According to PET-OMat-S (machine-learned potential), TaNbN2 in Pm (+2% uniaxial strain along [100]) has an energy relative to the unstrained cell of 5.597 meV/atom and a uniaxial stress, positive in tension of 7.564 GPa.

At the PET-OMat-S (machine-learned potential) level, ordered In0.5Al0.5N in P3m1, no. 156 (+1% strain applied along the [0001] axis) shows an energy relative to the unstrained cell of 1.176 meV/atom and a uniaxial stress, positive in tension of 2.821 GPa.

At the PBE level, In2AlSb3 in P3m1, no. 156 (+2% strain applied along the [11-20] axis) shows an energy relative to the unstrained cell of 2.112 meV/atom and a uniaxial stress, positive in tension of 1.043 GPa.

According to PBEsol, Ba2CeZrO6 in P4/mmm (-1.2% uniaxial strain along [110]) has an energy relative to the unstrained cell of 1.803 meV/atom and a uniaxial stress, positive in tension of -2.856 GPa.

According to PBE, AlGa5P6 in Cm (+2% biaxial strain in the (100) plane) has an energy relative to the unstrained cell of 8.754 meV/atom and a mean in-plane stress, positive in tension of 3.374 GPa.

According to SevenNet-l3i5 (machine-learned potential), ordered Mg0.5Zn0.5O in P3m1, no. 156 (-3% strain applied along the [0001] axis) has an energy relative to the unstrained cell of 3.495 meV/atom and a uniaxial stress, positive in tension of -2.788 GPa.

At the r²SCAN level, SnWO5 in Cc, no. 9 (-3% strain applied along the [010] axis) shows an energy relative to the unstrained cell of 5.087 meV/atom and a uniaxial stress, positive in tension of -4.256 GPa.

At the SevenNet-l3i5 (machine-learned potential) level, La2TiFeO6 in R-3, no. 148 ((0001) plane strained biaxially by -1%) shows an energy relative to the unstrained cell of 1.949 meV/atom and a mean in-plane stress, positive in tension of -2.471 GPa.

According to SevenNet-l3i5 (machine-learned potential), Mg3SSe2 in P3m1 (-0.5% uniaxial strain along [11-20]) has an energy relative to the unstrained cell of 0.098 meV/atom and a uniaxial stress, positive in tension of -0.246 GPa.

At the GFN1-xTB (tight binding) level, InGa3N4 in Cm (-1.5% biaxial strain in the (100) plane) shows an energy relative to the unstrained cell of 3.699 meV/atom and a mean in-plane stress, positive in tension of -2.902 GPa.

According to PBEsol, Na9Ga4 in Cmcm, no. 63 ((001) plane strained biaxially by -3%) (remark: doubtful) has an energy relative to the unstrained cell of 7.218 meV/atom.

According to PET-MAD-S 1.6 (machine-learned potential), TiNbGe2Si2 in C2, no. 5 (+0.5% strain applied along the [100] axis) has an energy relative to the unstrained cell of 0.267 meV/atom and a uniaxial stress, positive in tension of 1.141 GPa.

At the PET-OMAD-S (machine-learned potential) level, ordered In0.5Ga0.5As0.75Sb0.25 in Cm, no. 8 ((001) plane strained biaxially by -4.5%) shows an energy relative to the unstrained cell of 30.30 meV/atom and a mean in-plane stress, positive in tension of -4.140 GPa.

According to PBEsol, ordered Ba0.5Sr0.5ZrO3 in Amm2, no. 38 ((001) plane strained biaxially by +4.5%) has an energy relative to the unstrained cell of 49.61 meV/atom and a mean in-plane stress, positive in tension of 11.66 GPa.

At the SevenNet-0 (machine-learned potential) level, H2HgSnO4 in Pmc2_1, no. 26 ((001) plane strained biaxially by +1%) shows an energy relative to the unstrained cell of 1.019 meV/atom and a mean in-plane stress, positive in tension of 1.411 GPa.

According to PET-OMAD-S (machine-learned potential), SnGe10Si in Pm (+2.25% shear strain between [001] and [010]) has an energy relative to the unstrained cell of 1.210 meV/atom and a shear stress of 0.724 GPa.

At the PET-OMat-S (machine-learned potential) level, CaF2-type NiSi2 (strained +5.4% in shear between [001] and [110]) shows an energy relative to the unstrained cell of 5.973 meV/atom and a shear stress of 2.739 GPa.

According to PET-OMat-S (machine-learned potential), FeCoNi in P3m1 (+2.4% shear strain between [0001] and [1-100]) has an energy relative to the unstrained cell of 0.693 meV/atom and a shear stress of 0.818 GPa.

At the PBEsol level, ordered In0.5GaAl0.5O3 in R3, no. 146 (-2% strain applied along the [11-20] axis) shows an energy relative to the unstrained cell of 3.570 meV/atom and a uniaxial stress, positive in tension of -5.386 GPa.

According to MACE-MPA-0 (machine-learned potential), LaCrGe2 in Cmcm (+3.38% shear strain between [100] and [001]) has an energy relative to the unstrained cell of 0.360 meV/atom and a shear stress of 0.163 GPa.

At the PBEsol level, TlBiSeTe in R3m, no. 160 (-3% biaxial (0001) strain at constant perpendicular cell length) shows an energy relative to the unstrained cell of 17.50 meV/atom and a mean in-plane stress, positive in tension of -3.151 GPa.

According to PET-MAD-S 1.6 (machine-learned potential), ordered TaAs0.5P0.5 in Imm2, no. 44 (+2.25% strain applied along the [100] axis) has an energy relative to the unstrained cell of 6.401 meV/atom and a uniaxial stress, positive in tension of 5.557 GPa.

At the PBEsol level, rutile CrO2 in P42/mnm (-2.4% biaxial strain in the (110) plane, other dimensions held) (remark: doubtful) shows an energy relative to the unstrained cell of 25.93 meV/atom.

At the PET-OMAD-S (machine-learned potential) level, Ti3Nb2N5 in R-3m, no. 166 ((10-10) plane strained biaxially by -0.8%) shows an energy relative to the unstrained cell of 1.913 meV/atom and a mean in-plane stress, positive in tension of -3.946 GPa.

At the PET-OMat-S (machine-learned potential) level, Al4PAs3 in P-43m (+2% uniaxial strain along [001], other dimensions held) shows an energy relative to the unstrained cell of 3.165 meV/atom and a uniaxial stress, positive in tension of 2.183 GPa.

According to r²SCAN, NbP in I4_1md, no. 109 ((001) plane strained biaxially by -0.5%) has an energy relative to the unstrained cell of 1.032 meV/atom and a mean in-plane stress, positive in tension of -1.997 GPa.

According to PBEsol, CdZnSn2O6 in R3 (+1% biaxial strain in the (0001) plane, other dimensions held) (remark: doubtful) has an energy relative to the unstrained cell of 2.758 meV/atom.

According to rev-vdW-DF2, ScGe2SbSe5 in P3m1, no. 156 (-1.5% strain applied along the [1-100] axis) has an energy relative to the unstrained cell of 1.365 meV/atom and a uniaxial stress, positive in tension of -1.173 GPa.

According to PBE, a 2D form of InS (uniaxial ΔL/L0 = +0.75% along the in-plane direction orthogonal to a shortest lattice vector) has an energy relative to the unstrained cell of 0.280 meV/atom and a uniaxial stress, positive in tension of 0.391 N/m.

At the PET-OMAD-S (machine-learned potential) level, Ga2AlSb3 in I-4m2, no. 119 (strained +1.5% in shear between [110] and [001]) shows an energy relative to the unstrained cell of 0.738 meV/atom and a shear stress of 0.543 GPa.

According to GFN1-xTB (tight binding), InGa3As4 in Amm2 (+4.5% biaxial strain in the (001) plane) has an energy relative to the unstrained cell of 20.69 meV/atom and a mean in-plane stress, positive in tension of 2.870 GPa.

According to PBEsol, CdZnSSe in Pmm2 (+2.25% biaxial strain in the (100) plane, other dimensions held) has an energy relative to the unstrained cell of 9.721 meV/atom and a mean in-plane stress, positive in tension of 3.045 GPa.